Simulation summary

Formula; Symmetry; Method; ΔEf [eV/atom]
Sr2IrTaO6; P21/c; DFT (r2SCAN); -2.7
Na2Sr2Hg; P4/mmm; DFT (r2SCAN); -0.2
AlNSCl3; C2/m; HSE06+D3; -0.9
Lu4PtTe4; P-43m; r²SCAN+rVV10; -1.2
Nb2CCl2 MXene; P-3m1; r²SCAN+rVV10; -1.3
CsCuS2; Cmcm; r²SCAN+rVV10; -0.7
ScRh3H5; P-42m; DFT (r2SCAN); -0.3
NaGeH(OH); R-3m; r²SCAN+rVV10; -0.8